Calculated properties

| compound | symmetry | system | functional | remark | result |
|---|---|---|---|---|---|
| the gas-phase ion-pair formation e⁻ + GeEtCl2 → GeEtCl⁺ + Cl⁻ + e⁻ | - | - | r²SCAN-D4//ωB97X-D3(BJ) | not checked against measurements | thermochemical threshold Eth(0 K) 7.61 eV |
| the reaction TaCl5(g) + 13/2 Si2Cl6(g) → TaSi2(s) + 11 SiCl4(g) | - | - | rev-vdW-DF2 | this method missed its lab check, putting depositions too far uphill | electronic energy change of the reaction, ΔE -1.70 eV; ΔG at 200 °C with each gas at 1 bar -3.48 eV; ΔG at 300 °C with each gas at 1 bar -3.80 eV; ΔG at 400 °C with each gas at 1 bar -4.10 eV |
| normal Si-Si bond close to the Si(001)/SiO2 interface in model 3 | - | 1.6 Å into the Si from interface 1, total charge 0, reaction: Si-Si + HF → Si-F + H-Si | HISS | one path at one site in one model; an end point may not be fully relaxed; not checked against measurements | initial-state energy relative to the isolated neutral site and gas-phase HF -0.02 eV; saddle-point energy relative to the neutral site and HF at infinite separation 2.00 eV; relative energy of the final state (zero: separated neutral site and HF gas molecule) -0.24 eV |
| amorphous mixed oxide of indium, gallium and zinc in the atomic proportions 4:2:3 | - | In atom (bonded to 5 O; 3.67 Å from the defect) at interstitial H (charge -1; as a hydroxyl; nearest metals In at 2.4 Å, In at 2.5 Å, Ga at 2.9 Å, Ga at 2.9 Å and In at 3.1 Å) | HSE06 on r²SCAN geometries | such values missed their lab check, which had only other elements; a learned potential made the glass; it may ionize in a larger cell; metals trap two of the electrons, and in HSE06 such forms are almost never as stable as charge +1; includes a lasting rearrangement of the glass | ¹¹⁵In NMR quadrupolar coupling parameter C_Q 120 MHz |
| amorphous indium zinc oxide with an atomic In:Zn ratio of 1:3 | - | O atom (neighbours Zn at 1.88 Å (which has 4 O), Zn at 1.91 Å (4 O), Zn at 1.96 Å (4 O)), non-defective cell, melt-quench realization 1, spectrum broadened by 1 eV, photon energies calibrated using the experimental ZnO peak | r²SCAN with half a core hole | not checked against measurements; a learned potential made the glass | O K-edge absorption cross section at the 1st of 4 peaks 1.01 Mb; O K-edge XAS intensity at the top of peak 2 of 4 (as a cross section) 0.85 Mb; O K-edge XANES peak cross-section (peak 3 of 4) 0.52 Mb; O K-edge absorption cross section at the 4th of 4 peaks 0.56 Mb |
| 4H-silicon carbide | P63mc, No. 186 | point defect Fe_i, 4H polytype, -2 charge state, defect concentration 1×10²⁰ cm⁻³, free-carrier scattering neglected | PBEsol (partly with r²SCAN force constants) + T-matrix and Boltzmann transport | the same calculation in r2SCAN missed its lab check on dopants that give free carriers; the defect's scattering is probably a little low; from a small supercell, whose images affect the defect strongly | average phonon-defect scattering rate at 2 THz due to force-constant changes only 0.14 ns⁻¹; average phonon-defect scattering rate at 3 THz due to force-constant changes only 0.69 ns⁻¹; average phonon-defect scattering rate at 4 THz due to force-constant changes only 2.1 ns⁻¹; average phonon-defect scattering rate at 6 THz due to force-constant changes only 11 ns⁻¹; average phonon-defect scattering rate at 8 THz due to force-constant changes only 75 ns⁻¹; average phonon-defect scattering rate at 12 THz due to force-constant changes only 66 ns⁻¹ |
| Σ21 (541)[-111] symmetric tilt grain boundary in CsCl-type NiAl | - | - | r2SCAN | - | minimum Al–Al separation 2.62 Å; d_min(Al-Ni) 2.30 Å; minimum Ni–Ni separation 2.51 Å |
| reaction of adsorbed HI with adsorbed Cl to give adsorbed HCl and adsorbed I on Mo(110) pre-covered with 8.9 Cl atoms per nm² | - | simulation cell of 1.12 nm² in the surface plane | RPBE//rev-vdW-DF2 | not checked against measurements; the layer rearranges into a higher form than its reference, and a lower one may exist | reaction energy with each species adsorbed separately -0.06 eV |
| amorphous indium zinc oxide with an atomic In:Zn ratio of 1:1 | - | O atom (bonded to 3 Zn; 3.57 Å from the defect) at an O vacancy (charge 0; the missing O was bonded to 2 In and 1 Zn; nearest metals In at 1.7 Å, Zn at 1.7 Å, In at 1.8 Å, Zn at 3.4 Å and Zn at 3.5 Å) | r2SCAN | such values missed their lab check; a learned potential made the glass | C_Q (e²qQ/h) of ¹⁷O 4.00 MHz; quadrupolar asymmetry 0.62 |
| a-HfAl2O5 | - | one H2O molecule, energetically preferred site in one glass model, centered 2.1 Å from the nearest atom of the unperturbed network, closest approach H–O at 1.38 Å | r²SCAN+rVV10 | not checked against measurements; a learned potential made the glass; bonds of the glass change; for the intact gas, which may also react with the glass | E_sol (vs. free gas, < 0 if bound) -0.47 eV; ZPE correction to E_sol 0.12 eV |
| amorphous HfO2 bearing 6.7 OH per nm², with adsorbed TiI4 | - | non-dissociative adsorption, θ = 0.84 nm⁻² | r²SCAN+rVV10 | not checked against measurements; one small patch, and a learned potential made the glass | E_ads (negative for stable adsorption) -2.18 eV |
| amorphous mixed oxide of indium, gallium and zinc in the atomic proportions 2:1:2 | - | hydroxyl's H at an O vacancy holding two H (charge +2) | LAK on r²SCAN geometries | such values missed their lab check, which had only other elements; a learned potential made the glass; some sites aren't minima in HSE06 | unsigned quadrupolar coupling C_Q of the ²H nucleus, average of 4 sites 0.194 MHz; magnitude of the ²H NQCC C_Q, lowest of 4 sites 0.149 MHz; ²H C_Q magnitude (max. of 4 sites) 0.234 MHz; 1σ width of the distribution of ²H quadrupolar coupling (C_Q) magnitudes over 4 sites 0.038 MHz |
| Ge substituting for one Si atom in the outermost atomic layer of Si-terminated Mo3Si(110) | - | - | BEEF-vdW on rescaled rev-vdW-DF2 geometries | the same calculation in rev-vdW-DF2 missed its lab check on pure metals | E_f(Ge_Si) with respect to solid Ge and Si -0.04 eV; ΔE_seg (this site minus the equivalent site at 3.2 Å depth) -0.76 eV |
| gas-phase dissociation Si(OEt)3⁺ → Si(OEt)2⁺ + OEt | - | - | ωB97M-V//ωB97X-D3(BJ) | not checked against measurements; a structure keeps a stray imaginary mode | reaction energy for dissociation at 0 K 5.29 eV |
| gaseous AlCl(OSiH3) | - | name: chloro(siloxo)aluminium | binary-encounter-Bethe (BEB) theory on Hartree-Fock orbitals with an ωB97M-V threshold | not checked against measurements | total ionisation cross section σ_ion for 70 eV electrons 11.1 Å²; total ionisation cross section σ_ion for 100 eV electrons 10.6 Å²; total ionisation cross section σ_ion for 200 eV electrons 8.21 Å²; total ionisation cross section σ_ion for 500 eV electrons 4.71 Å²; total ionisation cross section σ_ion for 1000 eV electrons 2.83 Å² |
| Al-terminated Al3Ta(110) slab with Hf substituted at one Al site 4.0 Å below the surface | - | - | rev-vdW-DF2 | - | h_Hf above the clean-surface top atomic plane -3.89 Å; distance of Hf from the ideal lattice position 0.08 Å; d_min(Hf–Ta) 2.82 Å; d_min(Hf–Al) 2.86 Å; net Bader charge of Hf 0.69 e; maximum atomic displacement d_max in the host 0.22 Å |
| amorphous In-Zn oxide (In:Zn = 1:2) | - | O atom (bonded to 3 In and 1 Zn; 3.10 Å from the defect) at an O vacancy holding one H (charge -1; as H on metal; the missing O was bonded to 4 In; nearest metals In at 1.9 Å, In at 2.2 Å, In at 2.3 Å, In at 2.7 Å and Zn at 2.9 Å) | HSE06 on r²SCAN geometries | such values missed their lab check; a learned potential made the glass; it may ionize in a larger cell; metals trap two of the electrons, and in HSE06 such forms are almost never as stable as charge +1 | C_Q (e²qQ/h) of ¹⁷O -2.13 MHz |
| w-aluminum nitride | - | point defect As_Al, defect charge -2, As in a relaxed off-site position, scattering by free carriers excluded, 1e20 defects per cm³ | PBEsol (partly with r²SCAN force constants) + T-matrix and Boltzmann transport | the same calculation in r2SCAN missed its lab check on dopants that give free carriers; the defect's scattering is probably a little low; from a small supercell, whose images affect the defect strongly | mean defect scattering rate of 2 THz phonons 11 ns⁻¹; mean defect scattering rate of 3 THz phonons 130 ns⁻¹; mean defect scattering rate of 4 THz phonons 160 ns⁻¹; mean defect scattering rate of 6 THz phonons 220 ns⁻¹; mean defect scattering rate of 8 THz phonons 200 ns⁻¹; mean defect scattering rate of 12 THz phonons 160 ns⁻¹ |
| GaN(0001) slab in which three of every four top gallium atoms carry OH and the fourth carries H2O | - | reaction OH* + aniline → NHPh* + H2O, 1.05 nm² slab cell, gas phase at 10 Pa | transition-state theory on HSE06-D3(BJ)//r²SCAN+rVV10 | not checked against measurements; other bonds change too; the polar slab has an unscreened field; the slab has a lower form | Arrhenius activation energy for desorption of the gaseous product at 250 °C 0.63 eV; base-10 logarithm of the product desorption rate constant in s⁻¹ at 250 °C 10.5 |
| tetragonal stannous oxide | - | point defect Si_O, optimal growth conditions for doping, Si at -3.29 eV and O at -2.93 eV on a chemical-potential scale where the pure elements are 0 | r²SCAN+rVV10 with HSE06 band edges | an unsure finite-size correction; the defect may not keep this charge in a larger cell; not checked against measurements | defect formation energy of the -1 charge state for EF at the valence band edge 7.89 eV |
| amorphous In-Ga-Zn oxide (In:Ga:Zn = 3:1:1) | - | In atom (bonded to 5 O; to 6 O without the defect; 3.87 Å from the defect) at an O vacancy (charge 0; the missing O was bonded to 3 In; nearest metals In at 1.7 Å, In at 2.0 Å, In at 2.6 Å, Zn at 3.3 Å and In at 3.6 Å) | r2SCAN | not checked against measurements; a learned potential made the glass; with the core hole its sign may differ | initial-state In 1s core-level binding energy shift relative to the In average in the defect-free film 0.19 eV; initial-state In 1s core-level shift (CLS) from the same atom's binding energy in the pristine structure 0.03 eV |
| wurtzite AlN with Yb replacing Al at the 180° domain wall on (10-10) | - | zigzag inversion domain boundary (IDB*), charge state q = 0, one defect per 93 Å² of wall | r²SCAN+rVV10 | not checked against measurements | trapping energy of the defect at the domain wall, positive if attractive 0.038 eV; energy difference between the two domains (absolute value) 0.000 eV |
| the reaction CHCHCCH2O* → CHCHCCHO* + H* on Ru(10-15) | - | - | harmonic transition-state theory on RPBE//rev-vdW-DF2 | - | decadic logarithm of the forward rate coefficient in s⁻¹ at 200 °C 9.8; decadic logarithm of the forward rate coefficient in s⁻¹ at 300 °C 10.5; decadic logarithm of the forward rate coefficient in s⁻¹ at 400 °C 11.0; log10 of the backward rate constant in site⁻¹ s⁻¹ at 300 °C and unit coverages 5.4 |
| zinc-blende gallium(III) arsenide | - | point defect P_Ga, 1 × 10²⁰ cm⁻³ defects in the +1 charge state, 1 unpaired electron each, excluding scattering by free carriers | PBEsol (partly with r²SCAN force constants) + T-matrix and Boltzmann transport | the same calculation in r2SCAN missed its lab check on dopants that give free carriers; the defect's scattering is probably a little low; leaves out scattering by the defect's spin or reorientation; from a small supercell, whose images affect the defect strongly | average phonon-defect scattering rate at 0.5 THz due to force-constant changes only 0.20 ns⁻¹; average phonon-defect scattering rate at 1 THz due to force-constant changes only 5.2 ns⁻¹; average phonon-defect scattering rate at 1.5 THz due to force-constant changes only 69 ns⁻¹; average phonon-defect scattering rate at 2 THz due to force-constant changes only 55 ns⁻¹; average phonon-defect scattering rate at 3 THz due to force-constant changes only 26 ns⁻¹; average phonon-defect scattering rate at 4 THz due to force-constant changes only 29 ns⁻¹ |
| amorphous InGaZnO4 | - | In atom (bonded to 5 O; 3.61 Å from the defect) at interstitial H (charge +1; as a hydroxyl; nearest metals Zn at 2.2 Å, In at 2.6 Å, Ga at 2.7 Å, In at 2.8 Å and Ga at 2.9 Å) | HSE06 on r²SCAN geometries | such values missed their lab check, which had only other elements; a learned potential made the glass | ¹¹⁵In NMR quadrupolar coupling parameter C_Q -168 MHz |
| the gas-phase dissociative ionization e⁻ + Mo(cod)(CO)4 → Mo(cod)(CO)3⁺ + CO + 2 e⁻ | - | cod: 1,5-cyclooctadiene | B2GP-PLYP-D3(BJ)//ωB97X-D3(BJ) | not checked against measurements | thermochemical threshold Eth(0 K) 8.74 eV |
| the aqueous conversion of [FeCl2(OH)(H2O)2] (distorted trigonal bipyramidal, sextet) to [FeCl2(OH)(H2O)] (tetrahedral, sextet) | - | balanced by liquid water | r²SCAN-D4/SMD//B3LYP-D4 with no outer waters | not checked against measurements | ΔG⦵ at 25 °C -0.5 kJ/mol |
| TiO2 (rutile) | - | (110) film at -0.5% biaxial strain, space group Imma, the ideal rutile cell's axes a ≤ b | PBEsol | the same calculation in r2SCAN+rVV10 missed its lab check; its symmetry isn't settled; r2SCAN+rVV10 missed a lab check of how strain shifts anatase's soft mode; undoped rutile TiO2 comes out much too soft | soft-mode frequency ωs in the a direction 113 1/cm; frequency of the soft mode polarized along b 113 1/cm; frequency of the soft mode polarized along c 79 1/cm; soft-mode share of the a-axis lattice permittivity 0.56; fraction of the b-axis ionic permittivity due to the soft mode 0.56; c-axis soft-mode contribution normalized to the c-axis ionic dielectric constant 0.39 |
| neutral Ni atom interacting with a neutral Ag atom in vacuum | - | head-on impact, CM-frame energies, lowest electronic state obtained | scalar-relativistic MP2 | not checked against measurements | distance of closest approach at 1 eV 1.835 Å; distance of closest approach at 3 eV 1.733 Å; distance of closest approach at 10 eV 1.548 Å; distance of closest approach at 100 eV 1.068 Å |
| reaction Ga(CF3)3(g) + e⁻ → Ga(CF3)2⁻(g) + CF3⁺(g) + e⁻ | - | - | PBE0-D3(BJ)//ωB97X-D3(BJ) | not checked against measurements | thermochemical threshold Eth(0 K) 9.21 eV |
| AlH(CH3)I* -> Al(CH3)I* + H* on γ-TiAl(110) with Al termination | - | - | RPBE//rev-vdW-DF2 | the saddle has no imaginary mode on a rigid slab; the saddle is mainly another motion than the bond's breaking | reaction barrier measured from the adsorbed reactant 0.12 eV; energy of the activated complex relative to the reactant in the gas phase -1.12 eV |
| Au(111) with a terrace Br coverage of 3.4 nm⁻² | - | etch step *AuBr + *Br → AuBr2(g) (the Au is an adatom, and takes Br from the terrace), lateral cell area of 1.16 nm² | r²SCAN+rVV10 | not checked against measurements | surface reaction energy before product desorption -0.50 eV |